rhombohedral LuAlB2O6 (space group R-3) | HSE06 hybrid DFT | computed width of the largest electronic gap close to E_F: 7.776 eV | computed electronic gap between occupied and empty levels: 7.776 eV
rhombohedral Ge2SeTe (space group R3m), As_Te, substitution level 1/7 | HSE06 hybrid DFT | computed width of the largest electronic gap close to E_F: 0.532 eV | computed electronic gap between occupied and empty levels: 0.000 eV
Cd3Zn5Se8 (space group Pmm2), neutral H interstitial, 32-atom cell | HSE06 hybrid DFT (remark: doubtful) | computed width of the largest electronic gap close to E_F: 0.374 eV | total magnetization of the cell: 0.500 Bohr magnetons | maximum atom-resolved spin moment: 0.263 Bohr magnetons
cation-ordered rock-salt Li3NbO4 | HSE06 hybrid DFT | computed width of the largest electronic gap close to E_F: 5.645 eV | computed electronic gap between occupied and empty levels: 5.645 eV